formula; symmetry; system; functional; remark; result
trigonal Sr2SH2; P-3m1; using the Ba2SH2 cell parameters; r²SCANh; -; theoretical band gap 3.0 eV
tetragonal WCo; P4/mmm; -; DFT (r2SCAN); -; "density of electronic states g(E) within roughly 0.2 eV on either side of the Fermi level 0.508 states/eV per atom; mean carrier speed at the Fermi energy 6.029 10⁵ m/s; direction-averaged Drude plasma frequency 6.600 eV; free-carrier plasma energy in the ab plane 7.065 eV; Drude ħω_p (c-axis component) 5.554 eV; product of resistivity and electron mean free path, averaged over directions 7.797 10⁻¹⁶ Ω m²"
orthorhombic La2NiPd3As4; C222; -; DFT (r2SCAN); -; average bond length from Pd to its 4 closest atoms 2.540 Å
orthorhombic BaTaN3; Cmcm; -; PET-OMat-S (machine-learned potential); -; cell volume per atom 18 Å3/atom
YZrIn2; Fm-3m; -; WC; -; "density of electronic states g(E) within roughly 0.2 eV on either side of the Fermi level 1.226 states/eV per atom; mean carrier speed at the Fermi energy 2.839 10⁵ m/s"
orthorhombic V6CN5; Amm2; using the Ta6CN5 cell parameters; PBEsol+DMFT; -; theoretical band gap 0.0 eV
SnTe; R-3m; -0.75% biaxial strain in the (0001) plane; r²SCAN+rVV10; without LO-TO splitting; ω_max(Γ) 171 cm-1
monoclinic GeSeSO8; Cm; -; DFT (LDA); -; heat of formation -1.1 eV/atom